DFT results

| crystal | symmetry | case | theory | remark | result |
|---|---|---|---|---|---|
| Ba6Ca3MgSr2 | #44 | [100] axis strained uniaxially by +0.75% | PBEsol | - | mean atomic volume 48.4 A^3/atom |
| GaNaSe2 | #122 | - | mTASK | - | calculated lowest direct bandgap 3.838 eV |
| ClLuO4Sb2 | #123 | - | PBEsol | - | formation enthalpy -2.12 eV atom⁻¹ |
| BiCdSbSn | #8 | - | HSE06 | - | mean atomic volume 36.7 A^3/atom |
| Ga2GeO4 | #40 | - | WC | doubtful: it includes the strain energy of another functional's geometry | formation enthalpy -1.55 eV atom⁻¹ |
| Pd5Ru | #189 | - | r2SCAN+rVV10 | - | mean atomic volume 14.5 A^3/atom |
| Al2N2NbTi3 | #156 | - | WC | - | density of states within about 0.2 eV of the Fermi energy 0.464 states/eV per atom |
| GaN2Sc | #10 | -1.2% isotropic strain within the (100) plane | LAK | - | calculated lowest direct bandgap 2.029 eV |
| MgSeTeZn | #9 | - | PET-OMat-S (machine-learned potential) | - | Voigt–Reuss–Hill shear modulus 18.60 GPa; Hill-averaged Young's modulus 48.83 GPa; max. Γ phonon freq. (computed cell) 276.1 cm⁻¹; formation energy referenced to the I-42d phases of Zn2SeTe and Mg2SeTe 8.151 meV per atom; Poisson's ratio (Voigt–Reuss–Hill average) 0.312; polycrystalline longitudinal elastic wave velocity vl 3.972 km s⁻¹ |
| WMoCrC3 | P-6 | - | PBEsol | without LO-TO splitting | top zone-centre optical mode 686 cm⁻¹ |
| Mo3S3Se2Te | #8 | - | r2SCAN+D3(BJ) | - | shortest S–neighbor distance in the first coordination shell 2.391 Å; distance from S to its farthest first-shell neighbor 2.417 Å |
| CrO8Sn2Ti | #71 | - | HSE06 | - | formation enthalpy -2.06 eV atom⁻¹ |
| Mg3Pd4Ti | #123 | - | PET-OMat-S (machine-learned potential) | - | B0 96 GPa |
| As2OSSe | #1 | -2.4% isotropic strain within the (010) plane | rVV10 | - | mean atomic volume 21.4 A^3/atom |
| HfO8Si2Zr | #82 | +1.2% isotropic strain within the (001) plane | r2SCAN | - | strain energy per atom 4.422 meV per atom; average in-plane stress (σxx + σyy)/2 (tensile > 0) 5.945 GPa |
| Br6HgRbSc | #149 | - | PBEsol | doubtful | harmonic average of the effective mass of holes over crystal directions 2.900 mₑ |
| BaO3Sm2 | #164 | - | MACE-MPA-0 (machine-learned potential) | - | min. optical phonon freq. at Γ (imag. as negative) 71.14 cm⁻¹ |
| Rh7W | #225 | - | HSE06 | - | mean atomic volume 13.7 A^3/atom |
| Au2Ti5W | #115 | - | PBEsol | without LO-TO splitting | top zone-centre optical mode 338 cm⁻¹ |
| AuCa2P2Pt | #187 | +4.5% isotropic strain within the (001) plane | HSE06 | - | mean atomic volume 21.8 A^3/atom |
| A15 Nb3Rh | - | -1% isotropic strain within the (111) plane | MS1 | - | density of states within about 0.2 eV of the Fermi energy 0.685 states/eV per atom; strain energy per atom 3.453 meV per atom; average in-plane stress (σxx + σyy)/2 (tensile > 0) -3.030 GPa |
| Sc2SeTe | #166 | - | SCAN | - | formation enthalpy -1.51 eV atom⁻¹ |
| zircon-type scandium vanadate | - | - | HISS | - | min. optical phonon freq. at Γ (imag. as negative) 121.0 cm⁻¹ |
| MgSe6Zn5 | #8 | - | PBEsol | - | B0 61 GPa |